[r2SCAN+rVV10] (211) B2 BaS surface, top layer BaS, then BaS: γ_surf = 0.63 J/m2
[DFT-r2SCAN] TiFeP [Pnma], (001) surface, ending in Fe over P: γ_surf = 2.27 J/m2
[DFT-r2SCAN] KAuO2 (potassium gold oxide) [Pmmm, #47], (001)-oriented surface, top layer half a plane of K, then O: γ_surf = 0.49 J/m2
[r2SCAN+U] mangangordonite (MnAl2(PO4)2(OH)2·8H2O), (10-3)-oriented surface, top layer 2 O, then O2H6: γ_surf = 0.43 J/m2
[DFT-r2SCAN] SiO2 [Ibam], (011) surface, ending in O over Si: γ_surf = 2.39 J/m2; vs experiment: SiO2 (phase not stated): mean surface energy 0.287 J/m²
[r2SCAN+rVV10] (010) K3SmAs2S8 surface [C2/c, #15], top layer K2S2 (out of K3S2), then 2 As: γ_surf = 0.33 J/m2
[DFT-r2SCAN] (110) Sc5SiSe4 surface [I4/m, #87], top layer Se, then Sc and Se: γ_surf = 0.73 J/m2
[DFT-r2SCAN] BaC2 [C2/c], (111) surface, ending in C over Ba: γ_surf = 0.35 J/m2
[r2SCAN+rVV10] (100) cotunnite-type PbBr2 surface, top layer Br, then Pb and Br: γ_surf = 0.33 J/m2
[DFT-r2SCAN] FeCr2Se4 [C2/m], (110) surface, ending in half a plane of Fe over Se: γ_surf = 0.77 J/m2
[DFT-r2SCAN] Tm-Be compound TmBe13 [Fm-3c, #226], (110)-oriented surface, top layer Be, then 2 Be: γ_surf = 2.58 J/m2
[DFT-r2SCAN] (001) MgSi2B12 surface [Pnma, #62], top layer MgB6, then Si: γ_surf = 2.81 J/m2
[r2SCAN+rVV10] (20-1) Sb2AsS2 surface [C2/m, #12], top layer Sb, then SbAsS: γ_surf = 0.27 J/m2
[DFT-r2SCAN] V-Mn compound V8Mn [I4/mmm, #139], (310)-oriented surface, top layer half a plane of V2Mn, then 3 V: γ_surf = 2.64 J/m2
[r2SCAN+rVV10] (101) ordered HgSe0.5S0.5 surface [I-42d, #122], top layer half a plane of Hg, then Se: γ_surf = 0.39 J/m2
[DFT-r2SCAN] Ti3GaN (titanium gallium nitride) [Cmcm, #63], (130)-oriented surface, top layer Ga, then 3 Ti: γ_surf = 1.99 J/m2
[DFT-r2SCAN] LiYCu2P2 (lithium yttrium copper phosphide) [P-3m1, #164], (10-10)-oriented surface, top layer half a plane of LiY, then CuP: γ_surf = 1.32 J/m2
[DFT-r2SCAN] Ru5Si3 (ruthenium silicide) [Pbam, #55], (100)-oriented surface, top layer half a plane of Ru, then half a plane of Ru and Si: γ_surf = 2.53 J/m2
[DFT-r2SCAN] HfCuGe2 (hafnium copper germanide) [P4/nmm, #129], (112)-oriented surface, top layer Ge, then Hf2Cu2Ge2: γ_surf = 1.52 J/m2
[DFT-r2SCAN] (201) tetragonal AgTaO3 surface, top layer half a plane of AgO, then O: γ_surf = 1.00 J/m2
[r2SCAN+rVV10] (20-1) Cd(H2PO3)2·H2O surface [P-1, #2], top layer O (out of HO), then H (out of HO) and CdH2PO3: γ_surf = 0.51 J/m2
[DFT-r2SCAN] TbCo2Si2 (terbium cobalt silicide) [I4/mmm, #139], (103)-oriented surface, top layer Co, then Si: γ_surf = 1.93 J/m2
[DFT-r2SCAN] GdCu2Si2 [I4/mmm], (103) surface, ending in Cu over Si: γ_surf = 1.41 J/m2
[DFT-r2SCAN] (110) elpasolite Cs2NaInF6 surface, top layer 2 F, then Cs2NaInF2: γ_surf = 0.42 J/m2